Calculated properties

We ran PBEsol at r2SCAN's lattice on F on C's site next to interstitial O in 4H-SiC [P63mc] (4H polytype, charge +1, Cs symmetry) and found that its mean distance from O to 2 Si neighbours (for the defect's O) is 1.646 Å and its mean distance from F to 2 Si neighbours (for the defect's F) is 1.759 Å.